Computed values

H3PO4-aided Si-O hydrolysis step in aqueous etching of Al silicate (cluster model Si(OH)3-OAl(OH)2(H2O)), associative attack at 1 molar etchant, with 3 more water molecules included explicitly
functional: r2SCAN-D4/SMD//B3LYP-D4
remark: this method missed its lab check; includes the metal's uptake of water; the metal may hold too few waters; forms with a further bridge, which can be much lower, were left out
Gibbs energy of the reactant complex relative to the separated reactants (25 °C): -32.6 kJ/mol
Gibbs energy of the first transition state relative to the separated reactants (Si-O forms, 25 °C): 34.0 kJ/mol
Gibbs energy of the first intermediate relative to the separated reactants (adduct, 25 °C): 31.1 kJ/mol
Gibbs energy of the second intermediate relative to the separated reactants (adduct, 25 °C): 38.9 kJ/mol
Gibbs energy of the third transition state relative to the separated reactants (H transfer, 25 °C): 36.8 kJ/mol
Gibbs energy of the third intermediate relative to the separated reactants (adduct, 25 °C): 39.2 kJ/mol

a-InGaZnO4 (cooling rate 270 K/ps), Ga atom (bonded to 4 O; 2.33 Å from the defect) at interstitial H (charge +1; as a hydroxyl; nearest metals Ga at 2.3 Å, Zn at 2.5 Å, Zn at 2.7 Å, In at 2.8 Å and In at 3.5 Å)
functional: LAK on r2SCAN geometries
remark: such values missed their lab check; a learned potential made the glass; includes a lasting rearrangement of the glass
quadrupole coupling C_Q of ⁷¹Ga: 6.6 MHz

Al2Y in Fd-3m, 0.2 at.% excess Y
functional: PBEsol + transition-state theory with r2SCAN vibrations
remark: the same calculation in r2SCAN missed its lab check on diffusion in compounds; a lower path may exist
Arrhenius activation energy at 300 °C of the net-transport (not tracer) diffusivity of whole formula units: 1.95 eV
log10 of the net-transport (not tracer) diffusivity of whole formula units in cm²/s at 100 °C: -30.7
log10 of the net-transport (not tracer) diffusivity of whole formula units in cm²/s at 300 °C: -21.5
log10 of the net-transport (not tracer) diffusivity of whole formula units in cm²/s at 400 °C: -19.0

a-SiO2 with an OH site density of 4.1 sites/nm², reaction O-[C4H12NSi]* + HfCp2Cl2 → O-Hf(C5H5)2Cl* + [C4H12NSi]Cl (HfCp2Cl2 = dichlorobis(cyclopentadienyl)hafnium) at a full inhibitor layer of bis(dimethylamino)dimethylsilane (bound by SiMe2(NMe2)2 + H* → SiC4H12N* + C2H7N; 2.1 per nm²), less one molecule per cell,, A = 1.45 nm² per cell
functional: rev-vdW-DF2//r2SCAN+rVV10
remark: not checked against measurements; one patch of a glass that a learned potential made; the reference layer relaxed to a lower form; the slab has a lower form
reaction energy (from the separated reactants to the adsorbed products): 0.06 eV
reaction energy (from the separated reactants to the separated products): 0.25 eV

loss of F⁻ from SiFCl3 on gas-phase electron attachment to leave neutral SiCl3
functional: PBE0-D3(BJ)//ωB97X-D3(BJ)
remark: not checked against measurements
thermochemical threshold energy at 0 K: 3.11 eV

VO(NH2)2⁺ formation via neutral loss of NH2 from VO(NH2)3⁺ in the gas phase
functional: ωB97M-V//ωB97X-D3(BJ)
remark: not checked against measurements
dissociation energy at 0 K: 2.42 eV

diamond cubic Si in Fd-3m, Al on Si's site next to B on Si's site, charge -1, C3v symmetry, local vibrational mode: the only one, 2-fold degenerate
functional: r2SCAN
remark: a nearby empty level may soften the modes too much
harmonic wavenumber: 643 cm-1
harmonic wavenumber (64-site cell, one k-point): 627 cm-1
harmonic wavenumber (¹⁰B in place of ¹¹B at the defect's B): 668 cm-1

lone Ru adatom on the Ir-alloyed Ta(110) surface, with Ir in 25% of top-layer sites
functional: transition-state theory on RPBE with r2SCAN+rVV10's prefactor
remark: not checked against measurements; the added element's arrangement is assumed; the prefactor is assumed, and may be tenfold off
rate per path of exchange with a surface atom (25 °C): 2.6 s⁻¹
rate per path of exchange with a surface atom (100 °C): 680 s⁻¹
rate per path of exchange with a surface atom (250 °C): 390000 s⁻¹
rate per path of exchange with a surface atom (400 °C): 1.3e+07 s⁻¹

wurtzite GaN co-doped with Sr (12.5% of cation sites) and Zr (12.5% of cation sites), zero pressure, one Ga36Sr6Zr6N48 SQS
functional: r2SCAN+rVV10
density: 5.752 g/cm³
effective polar phonon frequency (perpendicular to c): 473 cm-1
effective polar phonon frequency (along c): 441 cm-1

electron-impact ion-pair formation from gas-phase VH2 giving VH⁺ and H⁻
functional: r2SCAN-D4//ωB97X-D3(BJ)
remark: not checked against measurements
thermochemical threshold energy at 0 K: 8.97 eV

K atom dissolved interstitially in amorphous Al2O3, +1 charge state, Fermi level at the middle of the gap, averaged over supercells using the most stable site in each
functional: HSE06 on r2SCAN geometries
remark: not checked against measurements; a learned potential made the glass; the glass settled further in some cells
solution energy (against a free K atom): -2.07 eV

tetragonal P42/nmc ZrO2 with Mg substituting 3.12% of the cation sites and charge-compensating vacancies on 1.56% of the O sites, in-plane lattice fixed to the polar phase's (111) plane at +1% biaxial strain, most stable orientation of this phase, one Zr31MgO63 special quasirandom structure
functional: LDA
remark: the same calculation in r2SCAN+rVV10 missed its lab check
energy relative to the polar Pca21 film: 1.1 meV per formula unit

polar orthorhombic (Pca21) Hf0.5Zr0.5O2 with Gd on 6.25% of the cation sites and compensating vacancies on 1.56% of the O sites, (001) film at 0% biaxial strain, one quasi-random Hf15Zr15Gd2O63 cell, lowest unconstrained path found for polarization reversal in 32 formula units
functional: LDA
remark: not checked against measurements; the path passes a structure below both polar states
switching barrier: 33.6 meV per formula unit

amorphous InGaZnO_x (In/Ga/Zn molar ratio 5/1/3), O atom (bonded to 1 In, 1 Ga and 2 Zn; to 1 Ga and 2 Zn without the defect; 2.50 Å from the defect) at interstitial H (charge -1; as H on metal; nearest metals Zn at 1.7 Å, Zn at 1.8 Å, Zn at 1.9 Å, In at 3.3 Å and In at 3.3 Å)
functional: r2SCAN
remark: not checked against measurements; a learned potential made the glass; usually not the lowest form at this charge; without the cell's charged background, about 0.2 eV higher per unit of positive charge; with the core hole its sign may differ
initial-state O 1s binding-energy shift (relative to its element's mean in the defect-free film): 0.22 eV
initial-state O 1s binding-energy shift (relative to the same atom without the defect): -0.18 eV

cobalt at the (10-12)[1-210] symmetric tilt grain boundary in hcp ruthenium, one solute per 0.69 nm² of boundary area
functional: RPBE
remark: the same calculation in r2SCAN missed its lab check
segregation energy from a substitutional site in bulk Ru (negative if bound) (most stable site): -0.46 eV

amorphous InGaZnO_x (In/Ga/Zn molar ratio 3/1/1), O atom (bonded to 3 In and 1 Ga at 1.87 to 2.30 Å), undefected host, quenched structure no. 3
functional: HSE06 on r2SCAN geometries
remark: such values missed their lab check; a learned potential made the glass
quadrupole coupling C_Q of ¹⁷O: 2.69 MHz